Calculated properties

ωB97M-V//ωB97X-D3(BJ) gives gaseous MoCl4(NiPr2) (name: tetrachloro(diisopropylamido)molybdenum) (remark: not checked against measurements) an IP_ad of 8.32 eV.
B2GP-PLYP-D3(BJ)//ωB97X-D3(BJ) predicts that gaseous Si(allyl)(OMe)3 (name: (allyl)trimethoxysilane) (remark: not checked against measurements) has an IP_ad of 8.25 eV.
r2SCAN-D4//ωB97X-D3(BJ) gives gaseous BH2(NiPr2) (name: (diisopropylamino)borane) (remark: not checked against measurements) an IP_ad of 8.32 eV.
B2GP-PLYP-D3(BJ)//ωB97X-D3(BJ) gives gaseous SbH2(NHtBu) (name: (tert-butylamido)dihydridoantimony) (remark: not checked against measurements; the ion is at best metastable) an IP_ad of 7.78 eV, an adiabatic electron affinity E_ea of -0.34 eV and a vertical detachment energy of the anion of 0.82 eV.
PBE0-D3(BJ)//ωB97X-D3(BJ) gives gaseous CoCp(vtms) (name: (cyclopentadienyl)(vinyltrimethylsilane)cobalt) (remark: not checked against measurements; a ground state's spin is unsure) an IP_ad of 6.46 eV.
r2SCAN-D4//ωB97X-D3(BJ) predicts that gaseous MoF5(hmds) (name: (bis(trimethylsilyl)amido)pentafluoromolybdenum) (remark: not checked against measurements; the ion is at best metastable) has an IP_ad of 9.05 eV.
ωB97M-V//ωB97X-D3(BJ) gives gaseous VH(vinyl)2 (name: hydridodivinylvanadium) (remark: not checked against measurements) an IE_ad (rearranged cation structure) of 5.67 eV.
CCSD(T)//ωB97X-D3(BJ) predicts that gaseous SeH(NEt2) (name: (diethylamido)hydridoselenium) (remark: not checked against measurements; the ion is at best metastable) has an IP_ad of 7.55 eV.